Simulation summary

## hydroxylated α-Al2O3(0001) slab carrying 15.3 bridging OH groups per square nanometer of surface, Mo atom (in a molecule with no bond to the surface; bonded to 4 N) of intact adsorbed Mo(NtBu)2(NMe2)2, coverage 0.73 × 10¹⁴ cm⁻²
HSE06 ΔSCF on r2SCAN+rVV10 geometries results
remark: its lab check passed, but had no case like this; its calibration, in a metal, may not carry over; less sure for a transition metal in a compound
core-level Mo 3d5/2 binding energy (from the vacuum level of the adsorbate-free surface, calibrated to one measured line): 235.16 eV

## pristine molybdenum (110) substrate, surface Mo atom (bonded to H and 10 Mo, and to Al of the adsorbate; level with the adsorbate-free surface's top heavy atom) beside the adsorbed product of the step AlHMe2 → AlMe2* + H*, coverage 0.89 × 10¹⁴ cm⁻²
RPBE ΔSCF on r2SCAN+rVV10 geometries results
remark: its lab check passed, but had no case like this; the product may have lower forms
core-level Mo 3d5/2 binding energy (from the Fermi level, calibrated to one measured line): 227.60 eV
core-level Mo 3d5/2 binding-energy shift (relative to the substrate's own line): -0.29 eV

## pristine C54 TiSi2(001), Mo atom (in Cl3Mo; bonded to 3 Cl, and to 2 Si and 2 Ti of the surface) of reacted MoCl5 (split into Cl3Mo (on Si and Ti) and 2 × Cl (on Ti)), coverage 0.64 × 10¹⁴ cm⁻²
r2SCAN ΔSCF on r2SCAN+rVV10 geometries results
remark: its lab check passed, but had no case like this; the thin slab distorts; the surface is metastable, as it has a lower form; may be in another magnetic state; its calibration, in a metal, may not carry over; other products may be lower; about the mean of a spin-split line; less sure for a transition metal in a compound
core-level Mo 3d5/2 binding energy (from the Fermi level, calibrated to one measured line): 227.57 eV

## pristine gold (111) substrate, Mo atom (in ClMoO2; bonded to 2 O and Cl, and to 3 Au of the surface) of the adsorbed product of the step MoO2Cl2 → MoO2Cl* + Cl*, coverage 0.86 × 10¹⁴ cm⁻²
r2SCAN ΔSCF on r2SCAN+rVV10 geometries results
remark: its lab check passed, but had no case like this; the real surface's full reconstruction is left out; its calibration, in a metal, may not carry over; the product may have lower forms; less sure for a transition metal in a compound
core-level Mo 3d5/2 binding energy (from the Fermi level, calibrated to one measured line): 229.93 eV

## amorphous HfO2 bearing 6.7 OH groups per square nanometer, Mo atom (bonded to 4 N, and to 2 O of the surface) of intact adsorbed Mo(NMe2)4, coverage 0.84 × 10¹⁴ cm⁻²
PBEsol ΔSCF on r2SCAN+rVV10 geometries results
remark: its lab check passed, but had no case like this; one small patch, and a learned potential made the glass; a lower magnetic state wasn't used; its calibration, in a metal, may not carry over; at best metastable, as a reacted form is lower; less sure for a transition metal in a compound
core-level Mo 3d5/2 binding energy (from the vacuum level of the adsorbate-free surface, calibrated to one measured line): 233.20 eV